PBE run on tetragonal Pb2Pd (I4/mcm), (101) face, 4.5 Å thick finished: surface energy γ = 0.48 J/m^2
PBE+D3(BJ) run on ZrTe2 (P-3m1), sheet, 3 layers finished: mean nearest-neighbor separation = 2.890 Å, thickness between the outermost atoms = 16.84 Å, mean interlayer distance = 6.584 Å
r²SCAN run on chalcopyrite As2CdGe (I-42d) finished: lattice parameter a = 5.984 Å, unit-cell parameter c = 11.31 Å, ρ_calc = 5.494 g/cc, mean nearest-neighbor separation = 2.497 Å, minimum distance between any two atoms = 2.447 Å [experiment: a = 5.942 Å (chalcopyrite, X-ray diffraction), density = 5.6 g/cm³ (chalcopyrite, pycnometric)]
revPBE run on trigonal Al2GaP3 (P3m1), (11-20) face, 3.9 Å thick finished: ionization potential (IP) = 5.70 eV